{"formula": "substitutional N at the O site in a-InGaZnO with In:Ga:Zn = 1:3:2", "case": "O site originally coordinated by Ga (1.85 Å) and two In (2.09 and 2.09 Å)", "xc": "DD-PBE0", "remark": "a learned potential made the glass; not checked against measurements, and a related check on crystals missed; a single hole may be bound too weakly; one site in one model", "donor ionization energy (0/+1) [eV]": 1.13, "E_CBM - E(−1/0) [eV]": 1.19, "E(0/+1) - E_VBM [eV]": 2.95, "acceptor ionization energy (−1/0) [eV]": 2.89}
{"formula": "substitutional Cl at the O site in amorphous InGaZnO₄ quenched at 270 K/ps", "case": "site: O, original first shell: 3 Zn at 1.89/1.95/2.10 Å + 1 In at 2.17 Å", "xc": "HISS", "remark": "a learned potential made the glass; not checked against measurements; one site in one model; includes a lasting rearrangement of the glass", "E_CBM - E(−1/+1) [eV]": -0.01}
{"formula": "a-In-Ga-Zn-O (In:Ga:Zn = 1:1:2) containing an O_i defect", "case": "at a site where it rests at charge 0 as a peroxide ion, with O bonded to Ga at 2.14 Å, Zn at 2.16 Å, In at 2.22 Å, and O bonded to Ga at 1.91 Å, Zn at 2.10 Å, Zn at 2.11 Å", "xc": "HISS", "remark": "a learned potential made the glass; not checked against measurements, and a related check on crystals missed; a single hole may be bound too weakly; one site in one model", "E_CBM - E(−1/0) [eV]": 0.87, "E_CBM - E(−2/−1) [eV]": 1.82, "acceptor ionization energy (−1/0) [eV]": 2.46, "E(−2/−1) - E_VBM [eV]": 1.51}
{"formula": "an O vacancy holding two H in amorphous In2O3", "case": "mean over sites", "xc": "HSE06 (relaxed in HSE06)", "remark": "a learned potential made the glass; not checked against measurements; the RPA puts such levels lower in energy", "E_CBM - E(0/+2) [eV]": -1.16}
{"formula": "oxygen vacancy in amorphous indium–gallium oxide (In:Ga atomic ratio 2:1)", "case": "model 7 (180 atoms/cell)", "xc": "DD-PBE0", "remark": "a learned potential made the glass; not checked against measurements", "depth of the thermodynamic transition level ε(+2/0) below the CBM, using the most stable site for each charge [eV]": -0.25}
{"formula": "Cl on O's site in amorphous In-Zn oxide (In:Zn = 1:3)", "case": "at an O site originally bonded to Zn at 1.95 Å, Zn at 1.98 Å, Zn at 2.01 Å, In at 2.22 Å", "xc": "HSE06 (relaxed in HSE06)", "remark": "a learned potential made the glass; not checked against measurements; one site in one model", "E_CBM - E(−1/+1) [eV]": -1.49}
{"formula": "substitutional Cl at the O site in a-InGaZnO with In:Ga:Zn = 2:2:1", "case": "site mean", "xc": "HSE06 (relaxed in HSE06)", "remark": "a learned potential made the glass; not checked against measurements; some of its traps are shallow in r2SCAN, and may ionise in a larger cell", "E_CBM - E(−1/+1) [eV]": -0.57}
{"formula": "a-In-Ga-Zn-O (In:Ga:Zn = 2:3:1) containing an H_i defect", "case": "model 6 (174 atoms/cell)", "xc": "r2SCAN meta-GGA", "remark": "a learned potential made the glass; not checked against measurements; the RPA puts such levels lower in energy", "E_c − E(+1/-1) between the ground-state sites of the two charge states (q = -1: hydride only) [eV]": -0.91, "depth of the thermodynamic transition level ε(+1/-1) below the CBM, using the most stable site for each charge [eV]": -0.46}
{"formula": "molecule of O₂ occupying an interstice in an amorphous oxide of In and Ga in the atomic ratio 3:1", "case": "site next to a void, relaxing at q = 0 to triplet O₂ with no O–metal bonds", "xc": "DD-PBE0", "remark": "a learned potential made the glass; not checked against measurements, and a related check on crystals missed; one site in one model", "E_CBM - E(−2/0) [eV]": 0.66, "E_CBM - E(−1/0) [eV]": 0.72, "E_CBM - E(−2/−1) [eV]": 0.61}
{"formula": "N on O's site in amorphous In-Zn oxide (In:Zn = 2:1)", "case": "at an O site originally bonded to In at 2.04 Å, In at 2.05 Å, In at 2.11 Å", "xc": "DD-PBE0", "remark": "a learned potential made the glass; not checked against measurements, and a related check on crystals missed; a single hole may be bound too weakly; one site in one model", "E_CBM - E(−1/0) [eV]": 0.74, "acceptor ionization energy (−1/0) [eV]": 1.79}
{"formula": "molecule of O₂ occupying an interstice in an amorphous oxide of Ga and Zn in the atomic ratio 1:2", "case": "site next to a void, relaxing at q = 0 to triplet O₂ with no O–metal bonds", "xc": "HSE06 (relaxed in HSE06)", "remark": "a learned potential made the glass; not checked against measurements, and a related check on crystals missed; one site in one model", "E_CBM - E(−2/0) [eV]": 0.63}
{"formula": "H_i defect in amorphous In-Ga oxide, cation ratio In:Ga = 1:5", "case": "model 2 (180 atoms/cell)", "xc": "HSE06 (relaxed in HSE06)", "remark": "a learned potential made the glass; not checked against measurements; the RPA puts such levels lower in energy", "E_c − E(+1/-1) between the ground-state sites of the two charge states (q = -1: hydride only) [eV]": -0.40, "depth of the thermodynamic transition level ε(+1/-1) below the CBM, using the most stable site for each charge [eV]": -0.08}